bimolecular surface step Co(tmeda)(C₂H₅)Cl* + H* → Co(tmeda)Cl* + C₂H₆* on Co(0001), tmeda: tetramethylethylenediamine by RPBE//rev-vdW-DF2 (remark: the barrier may be far too high, as the path may not begin at the reactant's lowest pose; further bonds break past the saddle) → reaction barrier referenced to the separately adsorbed reactants 1.43 eV
cubic yttria, Hf-for-Y substitution next to a N-for-O substitution, charge 0, on the Y site with 6 O at 2.25 to 2.33 Å, atom: Hf with 1 N at 2.03 Å and 5 O at 2.12 to 2.24 Å, part of the defect by PBEsol ΔSCF on r2SCAN geometries (remark: such values missed their lab check, which had only other elements; the frozen core may make Hf's shifts 10 to 20% too large) → Hf 4f core-level shift with respect to Hf_Y in the +1 charge state -0.89 eV
InGaZnO₄ (IGZO) (space group P2/m), Zn on the Ga site next to an O-site vacancy, Ga and Zn ordered in rows, charge 0, spin 1/2, on the O site with 2 Ga and 2 Zn at a mean 1.99 Å, about Cs symmetry, nucleus: Zn with 4 O at 1.97 to 2.21 Å, with the most spin, mean of 2 alike by PBEsol on HSE06 geometries (remark: this charge is never the stable one) → ⁶⁷Zn quadrupolar coupling constant CQ 30.0 MHz, Voronoi spin population of the atom 0.164 electrons
single Cu atom adsorbed at an A-type, square-microfaceted step of Ti(0001) by RPBE (remark: the same calculation in r2SCAN+rVV10 missed its lab check on barriers) → terrace hopping barrier, upper terrace 0.040 eV, hopping activation energy along the base of the step 0.268 eV, step-descent barrier by hopping, from the upper step edge 0.585 eV, Ehrlich–Schwoebel barrier for hopping (step-descent saddle energy minus terrace saddle energy) 0.580 eV, interlayer diffusion barrier by the exchange (push-out) mechanism, from the upper step edge 0.458 eV, ESB for descent by exchange (descent transition state relative to terrace transition state) 0.452 eV
W (tungsten) (space group Pm3̄n), vacancy-assisted Pt migration, on the W sublattice, in a pair with one W vacancy by r2SCAN → QTAIM (Bader) net atomic charge of Pt at the saddle point -1.26 e, transition-state platinum magnetic moment 0 μB, relaxation volume ΔV_rel at the transition state -6.1 Å³, shortest Pt–W separation in the transition-state geometry 2.56 Å
gas-phase silylation reaction Pt(acac)2 + SiH₂Cl₂ ⟶ Pt(SiHCl₂)(acac) + H(acac), Hacac: acetylacetone (enol), acac: acetylacetonate by ωB97X-D3(BJ) → ΔSTS (298 K, 1 bar, singlet, step 1 of 2, vs. separated reactants) -149.4 J/(mol K), ΔE_ZPE (separated reactants → transition state of singlet step 1 of 2) -2.5 kJ/mol
gallium zinc oxide (amorphous, 1 Ga per 2 Zn), Ga atom (bonded to 4 O; 2.71 Å from the defect) at interstitial H (charge -1; as H on metal; nearest metals Zn at 1.7 Å, Zn at 1.7 Å, Zn at 2.6 Å, Ga at 2.7 Å and Zn at 2.7 Å) by r2SCAN (remark: not checked against measurements; a learned potential made the glass; usually not the lowest form at this charge; without the cell's charged background, about 0.2 eV higher per unit of positive charge; with the core hole its sign may differ) → initial-state gallium 1s core-electron binding energy minus its mean value in the film without defects 0.03 eV, initial-state contribution to the Ga 1s binding energy shift, referenced to the same atom with no defect present -0.09 eV
amorphous Ga-Zn oxide (Ga:Zn = 2:1), Ga atom (bonded to 4 O; 3.49 Å from the defect) at an O vacancy holding one H (charge +1; as H on metal; the missing O was bonded to 3 Ga; nearest metals Ga at 1.8 Å, Ga at 1.9 Å, Ga at 2.8 Å, Ga at 3.5 Å and Ga at 3.7 Å) by LAK on r2SCAN geometries (remark: such values missed their lab check; a learned potential made the glass; includes a lasting rearrangement of the glass) → quadrupole interaction constant C_Q of the ⁷¹Ga nucleus -23.4 MHz
bare NiSi(010), in the setting Pnma, whose b is the shortest axis, O atom (bonded to C and Si, and to Si of the surface) of intact adsorbed Si(OEt)4, coverage 0.44 per nm² by r2SCAN on r2SCAN+rVV10 geometries (remark: the thin slab distorts; the surface is metastable, as it has a lower form) → ground-state Bader charge of O -1.45 e, final-state Bader charge of O, including the core-hole charge -0.88 e, gain in QTAIM electron population of the adsorbate due to the core hole (exaggerates the charge transfer) 0.34
In-Ga-Zn oxide (amorphous, 1:3:6 metal atomic ratio), Zn atom (bonded to 3 O and 1 H; to 4 O without the defect; 1.68 Å from the defect) at an O vacancy holding two H (charge +2; as one H on metal and a hydroxyl; the missing O was bonded to 4 Zn; nearest metals Zn at 1.8 Å, Zn at 2.1 Å, Zn at 2.7 Å, Zn at 2.9 Å and Ga at 3.5 Å) by HSE06 on r2SCAN geometries (remark: such values missed their lab check; a learned potential made the glass) → ⁶⁷Zn quadrupolar coupling constant C_Q -10.9 MHz
aqueous [WO(C6H6O7)(OH)(H2O)], octahedral, doublet, ligand bound by 1 alcohol OH and 2 carboxyl O, protonated at carboxyl O and coordinated alcohol O; ligand, in any protonation state: citrate by ωB97M-V/SMD//B3LYP-D4 with 12 explicit outer waters → total intrinsic atomic orbital (IAO) charge on the outer waters 0.26 e
gaseous B(iPr)3, name: triisopropylborane by G0W0@ωB97X-D3(BJ)//ωB97X-D3(BJ) (remark: not checked against measurements) → vertical ionization energy from occupied level 14 (counted from the HOMO, degenerate levels as one) 22.2 eV, vertical ionization energy from occupied level 15 (counted from the HOMO, degenerate levels as one) 24.4 eV, vertical ionization energy from occupied level 16 (counted from the HOMO, degenerate levels as one) 25.0 eV